DFT results

formula  space group  system  method  net spin moment [μB per atom]
WCo5Pt6  Cmmm, orthorhombic  (010) surface plane, thickness t = 11.3 Å  r2SCAN+rVV10  0.84
MnFeGa  I4mm, tetragonal  (110) surface plane, thickness t = 7.3 Å  HSE  2.14
MnCo8  I4/mmm, tetragonal  -  GGA-PBEsol  1.71
WCo2Pt  I-4m2, tetragonal  -  GGA-PBEsol  0.34